Calculated properties

- NiAu (P4/nmm), at 8 GPa: HSE06 (remark: doubtful: the cell isn't fully relaxed) lowest optical phonon at the zone centre (negative if imaginary) 77.70 cm⁻¹
- GaVO4 (I41/a): PET-MAD-S 1.6 (machine-learned potential) lowest optical phonon at the zone centre (negative if imaginary) 59.42 cm⁻¹
- CsAsH2 (Cm): LDA lowest optical phonon at the zone centre (negative if imaginary) -204.0 cm⁻¹
- InYO2 (R-3m): SevenNet-l3i5 (machine-learned potential) lowest optical phonon at the zone centre (negative if imaginary) 53.69 cm⁻¹
- Pt3CuAl2 (P3m1), +1.2% (0001) biaxial strain: PBEsol lowest optical phonon at the zone centre (negative if imaginary) 35.24 cm⁻¹
- MgV2S6 (C2/m), -1.5% (001) biaxial strain: r²SCAN lowest optical phonon at the zone centre (negative if imaginary) 87.84 cm⁻¹
- PbGe2Si2 (Imm2): r²SCAN lowest optical phonon at the zone centre (negative if imaginary) 36.76 cm⁻¹
- NbMo2 (Cmcm), under an applied pressure of 2 GPa: SevenNet-l3i5 (machine-learned potential) lowest optical phonon at the zone centre (negative if imaginary) 120.1 cm⁻¹
- Si4GeSn3 (Pmm2), under an applied pressure of 2 GPa: GFN1-xTB (tight binding) lowest optical phonon at the zone centre (negative if imaginary) 16.83 cm⁻¹
- ScIn3GaN5 (R3m), -2.25% biaxial strain in the (0001) plane: PET-MAD-S 1.6+D3(BJ) (machine-learned potential) lowest optical phonon at the zone centre (negative if imaginary) 47.73 cm⁻¹
- Ba2BiNbO6 (R-3): r²SCAN lowest optical phonon at the zone centre (negative if imaginary) 22.78 cm⁻¹, mean electronic relative permittivity 5.465, long-wavelength refractive index (mean over directions) 2.338, birefringence (extraordinary less ordinary index) -0.019
- Al3PAs2 (P3m1), -1% uniaxial strain along [1-100]: PBEsol lowest optical phonon at the zone centre (negative if imaginary) 64.07 cm⁻¹, mean lattice thermal conductivity at 300 K 45.69 W/(m K), lattice thermal conductivity across the c axis at 300 K 50.56 W/(m K), lattice thermal conductivity along the c axis at 300 K 35.94 W/(m K), mean lattice thermal conductivity at 300 K with a single isotope of each element 45.69 W/(m K)